[HSE] F₅Na₂OP (Imm2): theoretical smallest valence-to-conduction band gap at the same k-point = 6.523 eV
[RS-DDH] MgSeSnTe (P6₃mc): theoretical smallest valence-to-conduction band gap at the same k-point = 1.764 eV